compound	case	functional	remark	quadrupole coupling constant C_Q of ¹¹⁵In [MHz]	electric-field-gradient (EFG) asymmetry η
amorphous InGaZnO4	In atom (bonded to 5 O; to 4 O without the defect; 2.40 Å from the defect) at interstitial H (charge +1; as a hydroxyl; nearest metals In at 2.4 Å, In at 2.7 Å, Zn at 2.8 Å, Ga at 2.8 Å and In at 2.9 Å)	DFT-r2SCAN	such values missed their lab check, which had only other elements; a learned potential made the glass	-187	0.23
amorphous mixed oxide of indium, gallium and zinc in the atomic proportions 10:1:1	In atom (bonded to 6 O; 3.82 Å from the defect) at interstitial H (charge -1; as a hydroxyl; nearest metals Zn at 2.5 Å, In at 2.6 Å, In at 2.7 Å, In at 3.4 Å and In at 3.6 Å)	DFT-r2SCAN	such values missed their lab check, which had only other elements; a learned potential made the glass; it may ionize in a larger cell; metals trap two of the electrons, and in HSE06 such forms are almost never as stable as charge +1; includes a lasting rearrangement of the glass	205	0.40